Simulation summary

With PBEsol ΔSCF on r2SCAN+rVV10 geometries, we obtain for a surface Al atom (bonded to 4 O, and to N of the adsorbate; 1.7 Å below the adsorbate-free surface's top heavy atom) beside intact adsorbed SiH2(NEt2)2 on OH-terminated amorphous Al₂O₃ (7.2 OH nm⁻²) (surface coverage 0.45 nm⁻²) (remark: its lab check passed, but had no case like this; one small patch, and a learned potential made the glass; the surface is metastable, as it has a lower form) a core-level Al 2p3/2 binding-energy shift (relative to the substrate's own line) of 0.55 eV. With PBEsol ΔSCF on r2SCAN+rVV10 geometries, we obtain for a surface Al atom (bonded to 4 N, and to Zr of the adsorbate; 1.0 Å below the adsorbate-free surface's top heavy atom) beside reacted ZrCp(NMe2)3 (split into C9H17N2Zr (on Al and N) and C2H6N (on Al)) on bare AlN(10-10) (coverage 0.59 per nm²) (remark: its lab check passed, but had no case like this; other products may be lower) a core-level Al 2p3/2 binding-energy shift (relative to the substrate's own line) of 0.17 eV. Calculations on an Al atom (bonded to 3 C, and to O of the surface) of intact adsorbed AlMe3 on amorphous HfO₂ surface with F at an areal density of 6.7 atoms/nm² (surface coverage 0.84 nm⁻²) with HSE06 ΔSCF on r2SCAN+rVV10 geometries (remark: not checked against measurements; one small patch, and a learned potential made the glass; the surface is metastable, as it has a lower form) yield a core-level Al 2p3/2 binding-energy shift (relative to Al bonded to 3 C in gaseous AlMe3) of -1.07 eV.